{"compound": "Ru(0001) (clean surface)", "system": "reaction [C5H14NSi]* + Hf(MeCp)2Me(OMe) → Me* + [C5H14NSi]Hf(MeCp)2(OMe)* (Hf(MeCp)2Me(OMe) = methoxo(methyl)bis(methylcyclopentadienyl)hafnium) at a full inhibitor layer of (dimethylamino)trimethylsilane (bound by SiMe3(NMe2) → SiC5H14N* + ½ H2; 1.9 per nm²), A = 1.57 nm², P = 10 Pa", "method": "transition-state theory on rev-vdW-DF2//r2SCAN+rVV10", "remark": "not checked against measurements; from a constrained structure, not a true saddle; the product can fall back, so it assumes a further step that takes 1 s; with estimated vibrations", "log10(net TOF / s⁻¹) at 150 °C, without competing reactions": -27.3, "log10(net TOF / s⁻¹) at 250 °C, without competing reactions": -23.0, "log10(net TOF / s⁻¹) at 350 °C, without competing reactions": -20.9}
{"compound": "amorphous SiO2 surface with an OH density of 4.1 nm⁻²", "system": "reaction [C4H10O2Si]H* + RuO4 → [C4H10O2Si]ORuO2(OH)* at a full inhibitor layer of butyltrihydroxysilane (bound by Si(nBu)(OH)3 + H* → SiC4H11O2* + H2O; 2.8 per nm²), A = 1.45 nm², P = 10 Pa", "method": "transition-state theory on HSE06-D3(BJ)//r2SCAN+rVV10", "remark": "not checked against measurements; one patch of a glass that a learned potential made; the product can fall back, so it assumes a further step that takes 1 s; the slab has a lower form; with estimated vibrations", "log10(net TOF / s⁻¹) at 150 °C, without competing reactions": -7.4, "log10(net TOF / s⁻¹) at 250 °C, without competing reactions": -5.8, "log10(net TOF / s⁻¹) at 350 °C, without competing reactions": -4.7}
{"compound": "a-Si3N4 with 4.3 NH2/nm² and 4.3 NH/nm²", "system": "reaction N-H* + MoO2Br2 → N-MoOBr2(OH)*, A = 1.16 nm², P = 10 Pa", "method": "transition-state theory on rev-vdW-DF2//r2SCAN+rVV10", "remark": "this method missed its lab check on sticking probabilities; a lower path may exist; its edge-sharing tetrahedra may be unusually reactive; one patch of a glass that a learned potential made; the product can fall back, so it assumes a further step that takes 1 s; the product is barely a minimum; the slab has a lower form; with estimated vibrations", "log10(net TOF / s⁻¹) at 150 °C, without competing reactions": -6.8, "log10(net TOF / s⁻¹) at 250 °C, without competing reactions": -7.5, "log10(net TOF / s⁻¹) at 350 °C, without competing reactions": -8.4, "log10(net TOF / s⁻¹) at 450 °C, without competing reactions": -9.1}
{"compound": "amorphous HfO2 slab terminated by 6.7 F per nm²", "system": "reaction F* + aniline → NHPh* + HF, A = 1.19 nm², P = 10 Pa", "method": "transition-state theory on ωB97M-V//r2SCAN+rVV10", "remark": "r2SCAN+rVV10 missed its lab check on sticking probabilities; includes a rearrangement of the surface; one patch of a glass that a learned potential made; the slab has a lower form", "log10(net TOF / s⁻¹) at 150 °C, without competing reactions": -11.9, "log10(net TOF / s⁻¹) at 250 °C, without competing reactions": -7.0, "log10(net TOF / s⁻¹) at 350 °C, without competing reactions": -5.2, "log10(net TOF / s⁻¹) at 450 °C, without competing reactions": -4.4}
{"compound": "Mo(110) (clean surface)", "system": "reaction Mo(PhEt)2 → Mo(PhEt)* + PhEt* (Mo(PhEt)2 = bis(ethylbenzene)molybdenum) at a full inhibitor layer of pyridine (bound by pyridine → C5H4N* + ½ H2; 4.6 per nm²), less one molecule per cell,, A = 1.54 nm², P = 10 Pa", "method": "transition-state theory on r2SCAN+rVV10", "remark": "not checked against measurements; a structure isn't fully relaxed; from a constrained structure, not a true saddle; the final products' energy is unknown; with estimated vibrations", "log10(net TOF / s⁻¹) at 150 °C, without competing reactions": -52.3, "log10(net TOF / s⁻¹) at 250 °C, without competing reactions": -42.5, "log10(net TOF / s⁻¹) at 350 °C, without competing reactions": -35.8}
{"compound": "Si(100)-(2×1), with one H on each dimer atom", "system": "reaction Ru(cymene)(chd) → Ru(cymene)* + chd (Ru(cymene)(chd) = (1,3-cyclohexadiene)(p-cymene)ruthenium), 1.18 nm² cell, gas at 10 Pa", "method": "transition-state theory on rev-vdW-DF2//r2SCAN+rVV10", "remark": "this method missed its lab check on sticking probabilities; a lower path may exist; crowded by its periodic images; the adsorbed product is no minimum", "log10(net TOF / s⁻¹) at 150 °C, without competing reactions": -10.3, "log10(net TOF / s⁻¹) at 250 °C, without competing reactions": -8.6, "log10(net TOF / s⁻¹) at 350 °C, without competing reactions": -7.4, "log10(net TOF / s⁻¹) at 450 °C, without competing reactions": -6.5}
{"compound": "hydroxylated m-ZrO2(-111), bridging OH coverage 4.5 nm⁻²", "system": "reaction O-H* + MoCl5 → O-MoCl4* + HCl at a full inhibitor layer of aniline (bound by aniline + OH* → C6H6N* + H2O; 2.3 per nm²), less one molecule per cell,, A = 1.33 nm², P = 10 Pa", "method": "transition-state theory on r2SCAN+rVV10", "remark": "not checked against measurements; its electronic state is in doubt; with estimated vibrations", "log10(net TOF / s⁻¹) at 250 °C, without competing reactions": 4.1, "log10(net TOF / s⁻¹) at 400 °C, without competing reactions": 4.1, "log10(net TOF / s⁻¹) at 550 °C, without competing reactions": 4.0}
{"compound": "amorphous Al2O3 with 7.2 OH per nm²", "system": "reaction MoCl5 → MoCl4* + Cl* at a full inhibitor layer of trichloro(propyl)silane (bound by Si(nPr)Cl3 + H* → SiC3H7Cl2* + HCl; 2.7 per nm²), 1.11 nm² cell, gas at 10 Pa", "method": "transition-state theory on HSE06-D3(BJ)//r2SCAN+rVV10", "remark": "not checked against measurements; from a constrained structure, not a true saddle; in the adsorbed product the ligand only bridges to the surface; one patch of a glass that a learned potential made; the product can fall back, so it assumes a further step that takes 1 s; the slab has a lower form; with estimated vibrations", "log10(net TOF / s⁻¹) at 250 °C, without competing reactions": -17.1, "log10(net TOF / s⁻¹) at 400 °C, without competing reactions": -16.4, "log10(net TOF / s⁻¹) at 550 °C, without competing reactions": -15.9}
{"compound": "pristine (100) surface of TiN", "system": "reaction benzaldehyde → C7H5O* + H* (by C-H scission, with the H going to the surface's N), A = 1.16 nm², P = 10 Pa", "method": "transition-state theory on rev-vdW-DF2//r2SCAN+rVV10", "remark": "this method missed its lab check on sticking probabilities; the product can fall back, so it assumes a further step that takes 1 s; with estimated vibrations", "log10(net TOF / s⁻¹) at 150 °C, without competing reactions": -22.2, "log10(net TOF / s⁻¹) at 250 °C, without competing reactions": -17.9, "log10(net TOF / s⁻¹) at 350 °C, without competing reactions": -15.3, "log10(net TOF / s⁻¹) at 450 °C, without competing reactions": -15.0}
{"compound": "W(110) (clean surface)", "system": "reaction HfI4 → HfI4* (between the inhibitors) at a full inhibitor layer of (dimethylamino)trimethylsilane (bound by SiMe3(NMe2) → SiC5H14N* + ½ H2; 2.0 per nm²), A = 1.48 nm², P = 10 Pa", "method": "transition-state theory on r2SCAN+rVV10", "remark": "not checked against measurements; from a constrained structure, not a true saddle; other bonds change too; the inhibitors move aside, over an unknown barrier; the top may be a constrained point on the way into the layer; with estimated vibrations", "log10(net TOF / s⁻¹) at 150 °C, without competing reactions": 1.8, "log10(net TOF / s⁻¹) at 250 °C, without competing reactions": 1.3, "log10(net TOF / s⁻¹) at 350 °C, without competing reactions": 1.0}
{"compound": "Cu(111) (clean surface)", "system": "reaction RuCpEt(CO)2 → Ru(C5H5)(CO)2* + Et* (RuCpEt(CO)2 = dicarbonyl(cyclopentadienyl)(ethyl)ruthenium), A = 0.88 nm², P = 10 Pa", "method": "transition-state theory on r2SCAN+rVV10", "remark": "this method missed its lab check on sticking probabilities; a lower path may exist; the saddle may be that of another motion; with estimated vibrations", "log10(net TOF / s⁻¹) at 150 °C, without competing reactions": -3.1, "log10(net TOF / s⁻¹) at 250 °C, without competing reactions": -2.8, "log10(net TOF / s⁻¹) at 350 °C, without competing reactions": -2.6, "log10(net TOF / s⁻¹) at 450 °C, without competing reactions": -2.6}